the gas-phase dissociation SiMe2⁺ → SiMe + CH3⁺ by ωB97M-V//ωB97X-D3(BJ) (remark: not checked against measurements) => ΔE_diss(0 K) 5.21 eV
BN in F-43m, (110) antiphase boundary, after sliding sideways from the ideal structure, under 2% tensile biaxial strain in the plane, repeated every 30 Å by HSE06 on r2SCAN geometries (remark: not checked against measurements) => calculated band-gap shrinkage 1.230 eV, valence band maximum relative to that of the perfect crystal 1.174 eV, CBM shift relative to the perfect crystal -0.056 eV, calculated Eg without the fault 5.604 eV